Computed values

Formula; System; Method; Remark; IAO partial charge on Zr in the ground state [e]
a-ZrO2/a-Al2O3 stack; "Zr atom (bonded to 5 O at 1.98 to 2.14 Å; 2.2 Å from the defect's centre; 1.0 Å into the amorphous ZrO2 from the interface) at an O vacancy (charge +2; 0.1 Å into the amorphous Al2O3 from the interface) in a stack"; HSE06; "one small model of the interface; includes a wider rearrangement of the stack; atoms move off their sites; the defect has rebonded away from its first site"; 1.64